- NbCrTe5 [P21/m, monoclinic], (100) surface, 8.8 Å thick layer: HISS calculated bandgap energy 0.00 eV
- YHfP2 [R-3m, rhombohedral], (11-20) surface, 7.6 Å thick layer: DFT (r2SCAN) calculated bandgap energy 0.00 eV
- Np [P4/nmm], (100) surface, 9.1 Å film: DFT (PBEsol) calculated bandgap energy 0.00 eV [observed: bulk Np (β, P4/nmm): band gap 0 eV (metallic, no gap)]
- CoPd3Ni4 [I4/mmm, tetragonal], (100) surface, 7.4 Å thick layer: hybrid DFT (HSE06) calculated bandgap energy 0.00 eV
- Sr2AgAl [P21/m, monoclinic], (010) surface, 7.0 Å thick layer: r2SCAN+SOC calculated bandgap energy 0.00 eV
- Ba4Ag2N, (010)-oriented film, film thickness ~12 Å, plane indexed on the ordered lattice, Pb replacing the outermost Ba atoms: DFT (r2SCAN) calculated bandgap energy 0.00 eV
- ScZr3Ru4 [R-3m, rhombohedral], (10-10) surface, 5.3 Å thick layer: hybrid DFT (HSE06) calculated bandgap energy 0.00 eV
- Fe2Bi3SbF16 [Cm, monoclinic]: PBEsol+DMFT (remark: doubtful: differences from other cells or methods may come from unequal k-meshes, smearings or other settings) calculated bandgap energy 3.18 eV